Ta3GeB (Cmcm)
functional: r2SCAN
mean Bader charge (Ta): 1.05 e
mean Bader charge (Ge): -1.36 e
mean Bader charge (B): -1.79 e

MgZr9In2 (P4/mmm)
functional: r2SCAN
mean Bader charge (Mg): 1.42 e
mean Bader charge (Zr): 0.17 e
mean Bader charge (In): -1.49 e